Computed values

We ran DFT-r2SCAN on the F_O-F_O complex in quartz (SiO₂) in P3₂21 (charge 0, atom: F with 1 Si at 1.60 Å, part of the defect) and found that its Bader charge of F (ground state) is -0.85 e.
When an F atom (bonded to Cl; one of 2 alike) of intact adsorbed ClF3 on a-HfO₂ functionalized with OH at 6.7 groups/nm² (surface concentration Γ = 0.84 nm⁻²) is calculated with r²SCAN on r²SCAN+rVV10 geometries (remark: one small patch, and a learned potential made the glass; at best metastable, as a reacted form is lower), the Bader charge of F (ground state) is -0.46 e and the range of the initial-state F 1s shifts over the like atoms (highest less lowest) is 0.27 eV.
When B on Si's site next to F on C's site in 4H-SiC in P63mc (4H polytype, charge 0, on the C site with 4 Si at 1.89 Å and the Si site with 4 C at 1.89 to 1.90 Å, atom: F with 1 Si at 1.64 Å, part of the defect) is calculated with DFT-r2SCAN, the Bader charge of F (ground state) is -0.93 e.
We ran r²SCAN on r²SCAN+rVV10 geometries on an F atom (bonded to Si of the surface; one of 2 alike) of reacted F2 (split into 2 × F (on Si)) on Si(100)-2×1 surface saturated with H–Si–Si–NH₂ dimers, all oriented the same way within a row (surface concentration Γ = 0.85 nm⁻²) (remark: other products may be lower) and found that its Bader charge of F (ground state) is -0.85 e, its Bader charge of F (with the core hole, counting its charge) is -0.05 e and its adsorbate's gain of Bader electrons with the core hole (which overstates the charge transfer) is 0.21.
When an F atom (bonded to Hf, and to Ru of the surface; one of 3 alike) of intact adsorbed HfF4 on bare (0001)-oriented ruthenium surface (surface concentration Γ = 0.99 nm⁻²) is calculated with r²SCAN on r²SCAN+rVV10 geometries, the Bader charge of F (ground state) is -0.72 e, the Bader charge of F (with the core hole, counting its charge) is -0.03 e, the adsorbate's gain of Bader electrons with the core hole (which overstates the charge transfer) is 0.47 and the range of the initial-state F 1s shifts over the like atoms (highest less lowest) is 0.36 eV.
When interstitial fluorine at a coherent (112) twin boundary in W in Im3̄m is calculated with DFT-r2SCAN, the Bader charge of F (on the lowest site in the fault) is -0.85 e, the distance from F to its nearest atom (on the lowest site in the fault) is 2.082 Å, the Bader charge of F (far from the fault) is -0.84 e, the distance from F to its nearest atom (far from the fault) is 2.014 Å and the relaxation volume (far from the fault) is 11.1 Å³.
We ran DFT-r2SCAN on the F_O-C_Al complex in alpha-Al₂O₃ (charge 0, atom: F with 3 Al at 1.84 to 2.09 Å, part of the defect) and found that its Bader charge of F (ground state) is -0.92 e.
When an F atom (bonded to Ir of the surface; one of 3 alike) of reacted ClF3 (split into Cl (on Ir) and 3 × F (on Ir)) on Ir(111)-(2×2) with 0.25 ML of O in fcc sites (surface concentration Γ = 0.98 nm⁻²) is calculated with r²SCAN on r²SCAN+rVV10 geometries (remark: other products may be lower), the Bader charge of F (ground state) is -0.56 e, the Bader charge of F (with the core hole, counting its charge) is 0.02 e and the adsorbate's gain of Bader electrons with the core hole (which overstates the charge transfer) is 0.50.
When an F atom (in F5Mo; bonded to Mo; F-Mo 1.91 Å) of the adsorbed product of the step N-H* + MoF6 → N-MoF5* + HF on β-Si₃N₄(0001) surface with 6.0 NH₂ and 6.0 NH groups per nm² (surface concentration Γ = 0.67 nm⁻²) is calculated with r²SCAN on r²SCAN+rVV10 geometries (remark: the product may have lower forms; less sure, as electrons probably drifted into a level that the hole pulls down), the Bader charge of F (with the core hole, counting its charge) is 0.03 e and the adsorbate's gain of Bader electrons with the core hole (which overstates the charge transfer) is 0.40.
We ran DFT-r2SCAN on the Fᵢ-Hf_In complex in InGaZnO₄ in P2/m (Ga and Zn ordered in rows, charge 0, on the In site with 6 O at 2.17 to 2.23 Å, atom: F with 1 Hf at 2.20 Å, 7 O at 2.27 to 2.69 Å, 2 Zn at 2.29 Å, 1 Ga at 2.32 Å and 2 In at 2.54 to 2.55 Å, part of the defect) and found that its Bader charge of F (ground state) is -0.81 e.
When an F atom (bonded to Mo; F-Mo 1.84 Å) of intact adsorbed MoF6 on O-terminated TiN(111) (1 ML of O on the sites of the next N layer, with H on one third of the O atoms) (surface concentration Γ = 1.08 nm⁻²) is calculated with r²SCAN on r²SCAN+rVV10 geometries (remark: an idealized termination; may be in another magnetic state; a bond of the surface opens), the Bader charge of F (ground state) is -0.58 e, the Bader charge of F (with the core hole, counting its charge) is 0.03 e and the adsorbate's gain of Bader electrons with the core hole (which overstates the charge transfer) is 0.92.
We ran r²SCAN on r²SCAN+rVV10 geometries on an F atom (bonded to Mo, and to Ti of the surface; one of 3 alike) of intact adsorbed MoF6 on bare C54-TiSi2(001) (coverage 0.64 per nm²) (remark: the thin slab distorts; the surface is metastable, as it has a lower form; partly dissociated, with a bond stretched by over 18%; at best metastable, as a reacted form is lower; a bond of the surface opens) and found that its Bader charge of F (ground state) is -0.74 e, its Bader charge of F (with the core hole, counting its charge) is -0.06 e, its adsorbate's gain of Bader electrons with the core hole (which overstates the charge transfer) is 0.55 and its range of the initial-state F 1s shifts over the like atoms (highest less lowest) is 0.14 eV.
We ran DFT-r2SCAN on F trapped at a vacancy of Al in IrAl in Pm-3m (F next to 8 Ir and 6 Al) (remark: the real crystal is probably full of vacancies, unlike this ideal one) and found that its Bader charge of F is -0.73 e and its Bader volume of F is 9.2 Å³.
When an F atom (bonded to Si of the surface) of reacted CF (split into C (on Si) and F (on Si)) on (111)-oriented CoSi₂ with a bare surface ending in the atomic planes Si, Co, Si (surface concentration Γ = 0.91 nm⁻²) is calculated with r²SCAN on r²SCAN+rVV10 geometries (remark: other products may be lower), the Bader charge of F (ground state) is -0.86 e, the Bader charge of F (with the core hole, counting its charge) is -0.08 e and the adsorbate's gain of Bader electrons with the core hole (which overstates the charge transfer) is 0.25.
We ran r²SCAN on r²SCAN+rVV10 geometries on an F atom (bonded to W, and to Mo of the surface; one of 2 alike) of intact adsorbed WF6 on 0.5 ML O(3-fold hollow)/Mo(110)-(2×1) (surface concentration Γ = 0.89 nm⁻²) and found that its Bader charge of F (ground state) is -0.69 e, its Bader charge of F (with the core hole, counting its charge) is -0.04 e, its adsorbate's gain of Bader electrons with the core hole (which overstates the charge transfer) is 0.55 and its range of the initial-state F 1s shifts over the like atoms (highest less lowest) is 0.30 eV.
When the Fᵢ-Si_Ge complex in alpha-Ge (at the measured lattice, charge +1, atom: F with 1 Si at 1.69 Å and 1 Ge at 1.99 Å, part of the defect) is calculated with DFT-r2SCAN, the Bader charge of F (ground state) is -0.90 e.
We ran r²SCAN on r²SCAN+rVV10 geometries on a surface F atom (bonded to 3 Mg, and to Al of the adsorbate; 0.2 Å above the adsorbate-free surface's top heavy atom) beside intact adsorbed AlCl3 on fluorinated MgO(111), with 13.1 bridging F per nm² (surface concentration Γ = 1.09 nm⁻²) and found that its Bader charge of F (ground state) is -0.91 e and its Bader charge of F (with the core hole, counting its charge) is -0.10 e.
When the F_N-As_N complex in hexagonal GaN (charge +2, atom: F with 4 Ga at 2.14 to 2.28 Å, part of the defect) is calculated with DFT-r2SCAN, the Bader charge of F (ground state) is -0.83 e.
When a surface F atom (bonded to Al, and to Si of the adsorbate; level with the adsorbate-free surface's top heavy atom) beside reacted SiCl4 (split into Cl3Si (on F) and Cl (on Al)) on AlN(0001) surface with three F atoms per four surface Al atoms (surface concentration Γ = 1.00 nm⁻²) is calculated with r²SCAN on r²SCAN+rVV10 geometries (remark: the slab has an unscreened polarization field; other products may be lower), the Bader charge of F (ground state) is -0.89 e and the Bader charge of F (with the core hole, counting its charge) is -0.10 e.
When one additional F atom incorporated in an amorphous Ta₄N₅ matrix (individual cell, minimum-energy site, local environment: Ta at 2.08, 2.27, 2.30 Å) is calculated with DFT-r2SCAN (remark: a most stable site has a host atom moved to another place, and a lower one may have been missed; a learned potential made the glass), the Bader charge of F is -0.80 e, the rough partial volume of F is -0.9 Å³ and the largest displacement of a host atom (one of N) is 1.51 Å.
We ran r²SCAN on r²SCAN+rVV10 geometries on an F atom (bonded to Al of the surface) of reacted CF2 (split into CF (on Ru) and F (on Al)) on bare RuAl(110) (coverage 1.00 per nm²) (remark: other products may be lower) and found that its Bader charge of F (ground state) is -0.83 e, its Bader charge of F (with the core hole, counting its charge) is -0.10 e and its adsorbate's gain of Bader electrons with the core hole (which overstates the charge transfer) is 0.35.
We ran r²SCAN on r²SCAN+rVV10 geometries on an F atom (bonded to Ta of the surface; F-surface Ta 1.91 Å; one of 3 alike) of reacted hexafluorobutadiene (split into C4F2 (on N and Ta) and 4 × F (on Ta)) on clean c-TaN(100) with a distorted structure (surface concentration Γ = 0.65 nm⁻²) (remark: the thin slab distorts; the surface is metastable, as it has a lower form; other products may be lower) and found that its Bader charge of F (ground state) is -0.69 e, its Bader charge of F (with the core hole, counting its charge) is 0.00 e, its adsorbate's gain of Bader electrons with the core hole (which overstates the charge transfer) is 0.44 and its range of the initial-state F 1s shifts over the like atoms (highest less lowest) is 0.06 eV.
We ran r²SCAN on r²SCAN+rVV10 geometries on an F atom (bonded to N) of gaseous nitrosyl fluoride (FNO) (single molecule in vacuum) and found that its Bader charge of F (ground state) is -0.39 e and its Bader charge of F (with the core hole, counting its charge) is 0.15 e.